## Mg3Cd3SeTe5 (#156), neutral interstitial Se, 36-atom host supercell
HSE06@PBE results
computed largest gap near E_F: 1.900 eV
computed energy gap between occupied and unoccupied states: 1.900 eV

## In2GaAlO6 (#187), neutral Ga-on-In antisite, 30-atom host supercell
DFT (LDA) results
computed largest gap near E_F: 1.968 eV
computed energy gap between occupied and unoccupied states: 1.968 eV

## ordered KBr0.5Cl0.5 (#123), neutral Br vacancy, 32-atom host supercell
HSE06@PBE results
computed largest gap near E_F: 4.338 eV
computed energy gap between occupied and unoccupied states: 0.684 eV
total spin magnetic moment of the cell: 0.998 Bohr magnetons
maximum site-projected spin moment: 0.010 Bohr magnetons

## SrHgPBr (#25), Sb-for-P substitution, 1 out of 8
DFT-PBE results
computed largest gap near E_F: 0.671 eV
computed energy gap between occupied and unoccupied states: 0.671 eV

## Li2SiO3 (Cmc21)
PW91 results
computed largest gap near E_F: 5.444 eV
computed energy gap between occupied and unoccupied states: 5.444 eV

## α-cadmium sulfate
HSE06@PBE results
computed largest gap near E_F: 5.212 eV
computed energy gap between occupied and unoccupied states: 5.212 eV

## YScSi2O7 (#5), Al-for-Si substitution, 1 out of 6
HSEsol results
computed largest gap near E_F: 4.935 eV
computed energy gap between occupied and unoccupied states: 1.568 eV
total spin magnetic moment of the cell: 1 Bohr magnetons
maximum site-projected spin moment: 0.624 Bohr magnetons

## Na2BrF (#123), Cl-for-Br substitution, 1 out of 8
DFT-PBE results
computed largest gap near E_F: 4.569 eV
computed energy gap between occupied and unoccupied states: 4.569 eV

## bütschliite K2CaC2O6
rSCAN results
computed largest gap near E_F: 5.057 eV
computed energy gap between occupied and unoccupied states: 5.057 eV

## WMo3Se8 (P-6m2)
HSE06@PBE results
computed largest gap near E_F: 1.183 eV
computed energy gap between occupied and unoccupied states: 1.183 eV

## CdZn5Te6 (P1), neutral Te vacancy (site 1 of 6), 24-atom cell
DFT-r2SCAN results
computed largest gap near E_F: 1.551 eV
computed energy gap between occupied and unoccupied states: 1.551 eV

## PbCdTe2 (#160)
PBE+D3(BJ) results
computed largest gap near E_F: 0.398 eV
computed energy gap between occupied and unoccupied states: 0.398 eV

## brucite H2MgO2, neutral H vacancy, 45-atom host supercell
DFT (LDA) results
computed largest gap near E_F: 4.190 eV
computed energy gap between occupied and unoccupied states: 0.082 eV

## Al4HfTiO10 (#38)
WC results
computed largest gap near E_F: 3.154 eV
computed energy gap between occupied and unoccupied states: 3.154 eV

## Mg2SnSiN4 (I-4), neutral Si-on-Sn antisite, 32-atom cell
HSE06+D3(BJ) results
computed largest gap near E_F: 3.573 eV
computed energy gap between occupied and unoccupied states: 3.573 eV

## 2H-silicon carbide (#186)
DFT-r2SCAN results
computed largest gap near E_F: 2.676 eV
computed energy gap between occupied and unoccupied states: 2.676 eV
experiment: band gap 3.3 eV (2H)